Calculations on the surface reaction cyclo[CH₂CH₂CH₂CH₂CH](ads) → cyclo[CH₂CH₂CH₂CHCH](ads) + H(ads) on Ru(0001) with rev-vdW-DF2 (remark: not checked against measurements) yield an energy of reaction with all species adsorbed separately of -0.58 eV. With LAK on r2SCAN geometries, we obtain for a Zn atom (bonded to 4 O; 3.71 Å from the defect) at an O vacancy (charge +2; the missing O was bonded to 1 Ga and 2 Zn; nearest metals Zn at 1.9 Å, Ga at 2.1 Å, Zn at 2.6 Å, Zn at 2.8 Å and Zn at 3.3 Å) in amorphous InGaZnO4 (remark: such values missed their lab check; a learned potential made the glass) an electric quadrupole interaction constant C_Q(⁶⁷Zn) of 21.6 MHz. Calculations on an In atom (bonded to 6 O at 2.16 to 2.32 Å) in non-crystalline In–Ga–Zn oxide with [In]:[Ga]:[Zn] = 3:1:1 (defect-free, melt-quenched sample 2) with LAK on r2SCAN geometries (remark: such values missed their lab check, which had only other elements; a learned potential made the glass; the sign means little, as η is near 1) yield a C_Q (e²qQ/h) of ¹¹⁵In of -147 MHz. With HSE06 hybrid DFT, we obtain for Pt in an interstitial position in anatase titania (remark: a lower state may be missing; spin-orbit coupling matters here, and is left out; less sure for a partly filled d or f shell; an unsure finite-size correction; the carriers may be the host's own; a charge may not be stable; the host's gap is unsure; this method missed its lab check) a (+4/+5) defect level above the top of the valence band of 0.32 eV and a (+4/+5) defect level below the bottom of the conduction band of 3.36 eV.